Computed values

## ZnIn2 in #225, neutral Zn on the In site (Zn_In), 24-atom cell, Zn-rich
r²SCAN+rVV10 results
formation energy: 0.33 eV

## In9Ga2Sn in #47
LDA results
density of states within about 0.4 eV of the Fermi level: 0.452 states/eV per atom

## ZnMoF6 in R-3
HSE12s results
theoretical band gap: 2.85 eV

## ordered Ga0.75Al0.25P0.75As0.25 in #25, Pb incorporated on the Al sublattice (Pb_Al), 1 in 4
r²SCAN results
lattice constant a: 3.919 Å
lattice constant b: 3.935 Å
lattice constant c: 11.14 Å
mean distance from the doped site to its 4 nearest neighbours: 2.688 Å
change in volume per atom: 2.668 %

## PbMn2Cl6 in P-31m, (10-11) surface, 12.4 Å film
SOGGA results
remark: doubtful: it includes the strain energy of another functional's geometry
surface energy: 0.19 J/m2

## HfSSe in #11, ultrathin sheet, 1 layer
HSEsol results
electron affinity: 4.93 eV

## RbK2I3 in #71, (010) surface, 10.7 Å film
PBEsol+D3(BJ) results
remark: doubtful: it includes the strain energy of another functional's geometry
surface energy: 0.23 J/m2

## ordered HgGeP1.5As0.5 in #5
r²SCAN results
bulk modulus: 71 GPa

## CsCo2P2 in I4/mmm, (100) surface, 3.6 Å film
HSE06 results
density of states within about 0.2 eV of the Fermi level: 0.717 states/eV per atom

## Au5Ag in P-62m
SevenNet-0 (machine-learned potential) results
volume: 18.1 Å³/atom

## L12 MnPt3 in #221, (311) surface, 3.5 Å film
HSE06 results
remark: doubtful: it includes the strain energy of another functional's geometry
surface energy: 1.99 J/m2

## Cr8Ru5 in #166, (10-11) surface, 7.9 Å film
HSE06 results
density of states within about 0.2 eV of the Fermi level: 0.696 states/eV per atom